First-principles data

Compound	Space group	System	Theory	Remark	Result
alpha-quartz silicon dioxide	P3221	Si-site Mg paired with the H interstitial, spin magnetic moments of 0 and 1 μB in charge states +1 and 0, respectively, metastable in charge state 0	r²SCAN	it has rearranged away from the named sites; one vibration describes it poorly; from an extrapolated curve; such values missed their lab check	Huang Rhys factor (charge +1, from the geometry of charge 0) 39
gas-phase reaction Zr(NMe2)3(NiPr2) → ZrH(NMe2)3 + iPrN=CMe2	-	-	ωB97M(2)//PBE0-D3(BJ)	not checked against measurements	reaction enthalpy at 298 K 171.2 kJ/mol
adsorbate-free Ru(0001) against model SiOCH (methylated a-SiO2, 2.8 Si-bound CH3 and 1.4 OH per square nanometre)	-	initial uptake of bis(acetylacetonato)dicarbonylruthenium with no inhibitor, precursor partial pressure 10 Pa	transition-state theory on rev-vdW-DF2//r2SCAN+rVV10 (no better than guessing on published processes)	this method missed its lab check on sticking probabilities; first steps on ideal surfaces, not a film's selectivity; one patch of a glass that a learned potential made; the slab may have a lower form; this approach missed its lab check on selectivity; uptake on Ru(0001) may be too high	log10 of the uptake rate on Ru(0001) over that on SiOCH (150 °C) 12.4; log10 of the uptake rate on Ru(0001) over that on SiOCH (250 °C) 11.4; log10 of the uptake rate on Ru(0001) over that on SiOCH (350 °C) 10.7
vacant O site with H and F introduced, near the interface of amorphous Al2O3 on amorphous InGaZnO4	-	a-Al2O3 side of interface 2, d = 0.4 Å	r²SCAN	one site in one model; shallow levels aren't counted	stable charge across the gap of amorphous InGaZnO4 2 e
amorphous ZrO2	-	one Ar atom, at one cell's bottleneck, in a ring of 5 Zr and 5 O atoms, centred 0.95 Å from the nearest atom of the undisturbed glass, closest contact Ar to O 2.41 Å	r2SCAN on r2SCAN+rVV10 geometries	not checked against measurements; a learned potential made the glass; bonds of the glass change; a lower path may be missing	barrier to permeation (highest point of the easiest path through the glass, relative to the free gas) 5.46 eV; barrier to diffusion (highest point of the easiest path through the glass, relative to the lowest site) 4.00 eV
the gas-phase dissociative electron attachment e⁻ + ZnCl(OMe) → Zn(OMe) + Cl⁻	-	-	PBE0-D3(BJ)//ωB97X-D3(BJ)	not checked against measurements	thermochemical threshold energy at 0 K 0.87 eV
single tungsten solute atom on a substitutional site 4.5 Å below the (111) surface of palladium	-	-	RPBE on rescaled rev-vdW-DF2 geometries	the same calculation in rev-vdW-DF2 missed its lab check on pure metals	substitution energy (W taken from solid W, Pd returned to solid Pd) -1.29 eV
fluorinated α-Al2O3(0001), with 15.3 F per nm²	-	ligand transfer F* + AlCl3 → Cl* + AlFCl2, which hands Cl to a top Al atom (originally bonded to 3 O and 3 F), 1.37 nm² cell	r2SCAN+rVV10	-	zero-point correction to the activation barrier (from the adsorbed state) -0.01 eV; zero-point correction to the transition-state energy (relative to the separated reactants) 0.01 eV; zero-point correction to the adsorption energy before reaction 0.02 eV